DFT results

In experiments on FeAl (Pm-3m), the formation enthalpy is -51.04 kJ/mol, or -0.26452 eV/atom (298 K). According to rev-vdW-DF2, FeAl (space group Pnma) (remark: doubtful: it includes the strain energy of another functional's geometry) has a ΔH$_f$ of -0.27 eV atom⁻¹.
At the MS2 level, Pb$_5$Sn$_3$ (space group P4/mmm) (remark: doubtful: it includes the strain energy of another functional's geometry) shows a ΔH$_f$ of 0.01 eV atom⁻¹.
At the MS-B86bl level, Ag$_2$Co$_5$Cu (space group Cmmm) (remark: doubtful: it includes the strain energy of another functional's geometry) shows a ΔH$_f$ of 0.28 eV atom⁻¹.
At the PBEsol level, HfTiRhCu$_3$ (space group P4mm) shows a ΔH$_f$ of -0.33 eV atom⁻¹.
According to PET-MAD-S 1.6 (machine-learned potential), Ga$_4$NP$_2$Sb (space group Pmm2) has a ΔH$_f$ of -0.23 eV atom⁻¹.
According to LDA, CaHgZnSi$_2$ (space group I-4m2) has a ΔH$_f$ of -0.25 eV atom⁻¹.
At the r2SCAN level, KZnSbBr$_2$Cl$_4$ (space group C2) shows a ΔH$_f$ of -1.32 eV atom⁻¹.
At the PET-OMat-S (machine-learned potential) level, SrPbCl$_6$ (space group R-3m) (remark: doubtful: it includes the strain energy of another functional's geometry) shows a ΔH$_f$ of -1.47 eV atom⁻¹.
According to rev-vdW-DF2, TaSiGe (space group P3$_1$12) has a ΔH$_f$ of -0.32 eV atom⁻¹.
According to PBEsol, MnCo$_2$InN (space group P4/mmm) has a ΔH$_f$ of -0.15 eV atom⁻¹.
At the PBEsol level, SrAu$_2$Ga$_2$ (space group P4/nmm) shows a ΔH$_f$ of -0.61 eV atom⁻¹.
At the WC level, Pd$_6$InSb (space group P4/mmm) (remark: doubtful: it includes the strain energy of another functional's geometry) shows a ΔH$_f$ of -0.42 eV atom⁻¹.
According to vdW-DF-cx, MnNi$_3$Te$_2$Se$_2$ (space group Cmm2) (remark: doubtful: it includes the strain energy of another functional's geometry) has a ΔH$_f$ of -0.22 eV atom⁻¹.
According to PBEsol, Y$_2$CdS$_4$ thiospinel has a ΔH$_f$ of -1.70 eV atom⁻¹.
At the PBEsol level, CaInBr$_3$ (space group Pnma) shows a ΔH$_f$ of -1.60 eV atom⁻¹.
At the r2SCAN level, Mn$_3$Ga (space group Fm-3m) (remark: not the ground state) shows a ΔH$_f$ of 0.00 eV atom⁻¹.
At the PBEsol level, LuScSi$_2$ (space group Amm2) shows a ΔH$_f$ of -0.88 eV atom⁻¹.
According to revTPSS, BaGeAs2O8 (space group C2/m) (remark: doubtful: it includes the strain energy of another functional's geometry) has a ΔH$_f$ of -1.72 eV atom⁻¹.
At the PET-OMat-S (machine-learned potential) level, La$_2$Ir$_3$CuTl$_4$ (space group P-4m2) shows a ΔH$_f$ of -0.07 eV atom⁻¹.
At the MACE-MPA-0+D3(BJ) (machine-learned potential) level, YAl$_2$CNO (space group R-3m) shows a ΔH$_f$ of -1.66 eV atom⁻¹.
At the MACE-MPA-0 (machine-learned potential) level, HfTiFe$_3$Sb$_2$ (space group Cm) (Cm configuration) shows a ΔH$_f$ of -0.33 eV atom⁻¹.
According to PBEsol, CoIn$_2$Ni$_2$ (space group I4mm) has a ΔH$_f$ of 0.02 eV atom⁻¹.
According to PBEsol, EuPtAl$_2$ (space group Cmcm) has a ΔH$_f$ of -0.88 eV atom⁻¹.
At the LDA level, RhCo$_3$Ag$_3$Cu (space group P-4m2) (remark: doubtful: it includes the strain energy of another functional's geometry) shows a ΔH$_f$ of 0.37 eV atom⁻¹.